PtNi$_{3}$ in Pmm2 by r2SCAN => site moments (Pt) 0.36 μB
PbRb$_{6}$Br$_{8}$ in R$\bar{3}$ by r2SCAN+rVV10 => energy above hull 22 meV/atom, cohesive energy 3.12 eV/atom, density 3.94 g/cm³, formation energy with spin-orbit coupling -1.770 eV/atom
ZnAuMn in P$\bar{6}$2m by r2SCAN => formation energy -0.25 eV/atom
La2Mg3Cu2 in C2/m by r2SCAN => absorption of a small sphere in water (400 to 700 nm) 22 μm²/μm³, absorption of a small sphere in water (700 to 1350 nm) 4.9 μm²/μm³
Al$_{5}$IrNiLa in Imm2 by r2SCAN => shear modulus 60.1 GPa, Young's modulus 151 GPa, Poisson ratio 0.25, density 6.12 g/cm³, hydrostatic bulk modulus 100 GPa, universal anisotropy index 0.27
SnGa$_{7}$ in Fm$\bar{3}$m by r2SCAN => colour CIELAB (L*) 97, colour CIELAB (a*) 0.00, colour CIELAB (b*) 0.00, colour CIELAB (C*) 0.00
Ga$_{2}$V$_{2}$Ti in P4/mbm by r2SCAN => field gradient Vzz (Ti) 0.70 ×10²¹ V/m², field gradient's asymmetry (Ti) 0.00, quadrupole coupling size (Ti) 4.18 MHz, highest NQR line (Ti) 0.896 MHz, field gradient Vzz (V) -1.82 ×10²¹ V/m², field gradient's asymmetry (V) 0.32
ZnCdCuF$_{6}$ in C2/c by r2SCAN+U => magnetic moment 0.00 μB/atom